gas-phase dissociative electron attachment e⁻ + AlMe3(NCMe) → AlMe3⁻ + MeCN, NCMe: acetonitrile / ωB97M-V//ωB97X-D3(BJ) (remark: not checked against measurements) / reaction threshold energy from thermochemistry at 0 K 0.90 eV
electron-attachment-induced AsH3 loss from gas-phase TiF4(AsH3) giving TiF4⁻ / r2SCAN-D4//ωB97X-D3(BJ) (remark: not checked against measurements) / reaction threshold energy from thermochemistry at 0 K -1.02 eV
gas-phase dissociative ionization e⁻ + NbO(OMe) → NbO⁺ + OCH3 + 2 e⁻ / r2SCAN-D4//ωB97X-D3(BJ) (remark: not checked against measurements) / reaction threshold energy from thermochemistry at 0 K 11.55 eV
the gas-phase dissociative ionization e⁻ + SnMe3(vinyl) → SnMe2(vinyl)⁺ + CH3 + 2 e⁻ / ωB97M-V//ωB97X-D3(BJ) (remark: not checked against measurements) / reaction threshold energy from thermochemistry at 0 K 9.23 eV
ionizing electron–C3H6 collision producing C2H3 + CH3⁺ + 2e in the gas phase, parent molecule: propene / PBE0-D3(BJ)//ωB97X-D3(BJ) / reaction threshold energy from thermochemistry at 0 K 14.23 eV
gas-phase ion-pair formation e⁻ + Al(iPr)Cl → Al(iPr)⁺ + Cl⁻ + e⁻ / PBE0-D3(BJ)//ωB97X-D3(BJ) (remark: not checked against measurements) / reaction threshold energy from thermochemistry at 0 K 7.35 eV
electron-induced heterolytic cleavage InHBr → InH⁺ + Br⁻ in the gas phase / PBE0-D3(BJ)//ωB97X-D3(BJ) (remark: not checked against measurements) / reaction threshold energy from thermochemistry at 0 K 6.97 eV
reaction BH2(SiH3)(g) + e⁻ → BH2⁺(g) + SiH3⁻(g) + e⁻ / B2GP-PLYP-D3(BJ)//ωB97X-D3(BJ) (remark: not checked against measurements) / reaction threshold energy from thermochemistry at 0 K 10.53 eV
gas-phase dissociative ionization e⁻ + HfH(NMe2)2 → HfH(NMe2)⁺ + NMe2 + 2 e⁻ / B2GP-PLYP-D3(BJ)//ωB97X-D3(BJ) (remark: not checked against measurements) / reaction threshold energy from thermochemistry at 0 K 10.29 eV
electron-attachment-induced CF3 loss from gas-phase Sb(CF3)Cl2 giving SbCl2⁻ / CCSD(T)//ωB97X-D3(BJ) (remark: not checked against measurements; a ground state's spin is unsure) / reaction threshold energy from thermochemistry at 0 K 0.40 eV
the gas-phase dissociative ionization e⁻ + SiPhF2 → SiPhF⁺ + F + 2 e⁻ / r2SCAN-D4//ωB97X-D3(BJ) (remark: not checked against measurements) / reaction threshold energy from thermochemistry at 0 K 13.37 eV
gas-phase dissociative electron attachment e⁻ + Ti(SiMe3)Cl3 → TiCl3 + SiMe3⁻ / PBE0-D3(BJ)//ωB97X-D3(BJ) (remark: not checked against measurements) / reaction threshold energy from thermochemistry at 0 K 1.11 eV
gas-phase dissociative ionization e⁻ + SiMe3(NiPr2) → SiMe3⁺ + NiPr2 + 2 e⁻ / ωB97M-V//ωB97X-D3(BJ) (remark: not checked against measurements) / reaction threshold energy from thermochemistry at 0 K 10.08 eV
electron-impact ion-pair formation from gas-phase Co(SiCl3)(CO)3 producing Co(SiCl3)(CO)2⁻ and CO⁺ / B2GP-PLYP-D3(BJ)//ωB97X-D3(BJ) (remark: not checked against measurements; the double hybrid and the other functionals disagree; spin-contaminated) / reaction threshold energy from thermochemistry at 0 K 14.59 eV
gas-phase dissociative ionization e⁻ + ZrF4(SMe2) → ZrF3(SMe2) + F⁺ + 2 e⁻ / B2GP-PLYP-D3(BJ)//ωB97X-D3(BJ) (remark: not checked against measurements) / reaction threshold energy from thermochemistry at 0 K 24.11 eV
electron-induced heterolytic cleavage GeH2(OH)2 → GeH(OH)2⁺ + H⁻ in the gas phase / ωB97M-V//ωB97X-D3(BJ) (remark: not checked against measurements) / reaction threshold energy from thermochemistry at 0 K 10.14 eV